monoclinic AgCNS (at 12 GPa) was studied in HLE17, where its calculated E<sub>g</sub>^dir equals 3.091 eV. Ti4ZnPt [Cmmm] was studied in vdW-DF-cx (remark: doubtful: it includes the strain energy of another functional's geometry), where its energy relative to the composition-weighted average of Ti<sub>2</sub>Pt and Ti<sub>2</sub>Zn in their I4/mmm forms equals 5.313 meV/atom. Within PET-MAD-S 1.6+D3(BJ) (machine-learned potential), TeBr3 [Cm] is found to have a frequency of the lowest Γ-point optical mode (negative values denote imaginary frequencies) of 31.73 1/cm. Within r²SCAN, Ag<sub>2</sub>La<sub>2</sub>ON<sub>3</sub> [No. 6] is found to have a cell volume per atom of 15.1 Å^3/atom. Within mBEEF, Rb2InLaI6 [R3] (at 1 GPa) is found to have a cell volume per atom of 48.5 Å^3/atom. W<sub>3</sub>TaSi<sub>8</sub> (tungsten tantalum silicide) [No. 123] was studied in PBEsol, where its resistivity ρ at 300 K equals 18.3 μΩ-cm. HfTi<sub>2</sub>GeO<sub>8</sub> [No. 44] was studied in r²SCAN, where its ρ equals 6.150 g/cc, its average nearest-neighbor distance ⟨d<sub>NN</sub>⟩ equals 1.926 Å, its lattice parameter a equals 6.487 Å, its cell parameter along the b axis equals 6.562 Å, its cell length c equals 6.024 Å and its average distance from the Ti site to its 6 nearest neighbors equals 1.971 Å. Within PET-MAD-S 1.6+D3(BJ) (machine-learned potential), Zn4S2SeTe [Pm] (+1.6% uniaxial strain along [100], other dimensions held) is found to have an energy relative to the unstrained structure of 2.205 meV/atom and an axial stress under uniaxial loading (tensile positive) of 1.977 GPa. Within r2SCAN+rVV10, Sn<sub>2</sub>PbGeSe<sub>2</sub>Te<sub>2</sub> [No. 6] is found to have a lattice parameter a of 4.674 Å, a cell parameter along the b axis of 4.246 Å, a cell length c of 11.79 Å, a ρ of 6.602 g/cc, an average nearest-neighbor distance ⟨d<sub>NN</sub>⟩ of 2.759 Å and an angle β between the conventional lattice vectors a and c of 90.34 deg. Within PET-OMAD-S (machine-learned potential), SiGe7 [I-42m] (remark: without LO-TO splitting) is found to have a top zone-centre optical mode of 375 1/cm. RuCu<sub>3</sub> intermetallic [No. 187] was studied in HISS+SOC, where its calculated band gap E<sub>g</sub> equals 0.00 eV. Within r²SCAN, Li<sub>2</sub>Ca<sub>2</sub>Br<sub>5</sub>Cl [No. 1] is found to have an E<sub>form</sub> of -2.22 eV/atom.